First-principles data

crystal	system	functional	remark	result
Ir(100) with adsorbed CH₂CHCCH	-	RPBE//rev-vdW-DF2	the same calculation in rev-vdW-DF2 missed its lab check	adsorption energy (negative if bound) -3.20 eV; formation energy (against CH4(g) and H2(g)) 3.92 eV
tetragonal (P42/nmc) ZrO2 with Ca on 3.12% of the cation sites and W on 3.12% of the cation sites	stress-free, one quasi-random Zr30CaWO64 cell	r2SCAN+rVV10	-	density 6.128 g/cm³; effective polar phonon frequency 213 cm-1
amorphous ternary oxide containing indium and zinc in a mole ratio of 2 to 1	O atom (neighbours Zn at 1.93 Å (which has 4 O), Zn at 1.96 Å (5 O), In at 2.01 Å (5 O), Zn at 2.07 Å (5 O)), defect-free, melt-quenched sample 2, broadened by 1 eV, energy scale aligned to the experimental peak of ZnO	r2SCAN with half a core hole	not checked against measurements; a learned potential made the glass	peak cross-section of the O K-edge absorption (1st of 3 peaks) 0.93 Mb; peak cross-section of the O K-edge absorption (2nd of 3 peaks) 0.96 Mb; peak cross-section of the O K-edge absorption (3rd of 3 peaks) 0.51 Mb
an extra Rh atom in amorphous ZrSiO4	mean over cells' lowest sites	r2SCAN	not checked against measurements; a learned potential made the glass	transition level above valence band (+3/+2) 1.16 eV; transition level above valence band (+2/+1) 1.69 eV; transition level above valence band (+1/0) 2.86 eV; transition level above valence band (0/-1) 3.21 eV